DFT results

Task: estimate the GFN1-xTB (tight binding) result for AlB5N6 (P-62m, #189) (uniaxial strain ∥ [1-100]: -1.5%).
Answer: strain energy per atom 4.004 meV per atom and uniaxial stress (tension positive) -8.395 GPa